Pt3TeS2Se3 [P3m1], neutral Se vacancy (site 3 of 3), 36-atom cell by r2SCAN+D3(BJ) => mean outward shift of the defect site's first shell of neighbours 0.019 Å, largest shift of a host atom 0.088 Å
ordered Cd<sub>0.75</sub>Zn<sub>0.25</sub>S [No. 9], neutral Zn monovacancy, 32-atom simulation cell by r2SCAN meta-GGA => mean outward shift of the defect site's first shell of neighbours 0.082 Å, largest shift of a host atom 0.161 Å
SrPt3 [R-3m], neutral Sr vacancy (20-fold site), 36-atom cell by r2SCAN meta-GGA => mean outward shift of the defect site's first shell of neighbours -0.051 Å, largest shift of a host atom 0.193 Å
Mg4Au3Ge [P4/mmm], neutral Ge-on-Mg antisite (next to 8 Au and 6 Mg), 32-atom cell by r2SCAN meta-GGA => mean outward shift of the defect site's first shell of neighbours 0.003 Å, largest shift of a host atom 0.025 Å
Al<sub>7</sub>As<sub>3</sub>P<sub>4</sub> [No. 8], neutral Al monovacancy (site 1 of 7), 42-atom simulation cell by HSE06 hybrid DFT => mean outward shift of the defect site's first shell of neighbours -0.020 Å, largest shift of a host atom 0.126 Å
GeS<sub>5</sub>Sr<sub>4</sub> [No. 79], neutral Ge monovacancy, 40-atom simulation cell by HSE06 hybrid DFT => mean outward shift of the defect site's first shell of neighbours 1.122 Å, largest shift of a host atom 1.122 Å
NaInP (sodium indium phosphide) [No. 12], neutral P monovacancy, 36-atom simulation cell by r2SCAN meta-GGA => mean outward shift of the defect site's first shell of neighbours -0.014 Å, largest shift of a host atom 0.257 Å
La-Rh-Ag-In compound La<sub>3</sub>RhAg<sub>2</sub>In<sub>3</sub> [No. 157], neutral In antisite on the Ag site, 27-atom simulation cell by r2SCAN meta-GGA => mean outward shift of the defect site's first shell of neighbours 0.042 Å, largest shift of a host atom 0.089 Å
LiCaAs [P4/nmm], neutral Li-on-Ca antisite, 24-atom cell by DFT (PBEsol) => mean outward shift of the defect site's first shell of neighbours -0.043 Å, largest shift of a host atom 0.113 Å
L13 CuPt<sub>3</sub>, neutral Cu antisite on the Pt site (next to 2 Cu and 10 Pt), 32-atom simulation cell by r2SCAN meta-GGA => mean outward shift of the defect site's first shell of neighbours -0.029 Å, largest shift of a host atom 0.033 Å
Ru-Ni-Al compound Ru<sub>3</sub>NiAl<sub>4</sub> [No. 139], neutral Al monovacancy, 32-atom simulation cell by r2SCAN meta-GGA => mean outward shift of the defect site's first shell of neighbours -0.056 Å, largest shift of a host atom 0.094 Å
TaPt12Al3 [P4/mmm], neutral Al vacancy (site 2 of 2), 32-atom cell by r2SCAN meta-GGA => mean outward shift of the defect site's first shell of neighbours -0.023 Å, largest shift of a host atom 0.135 Å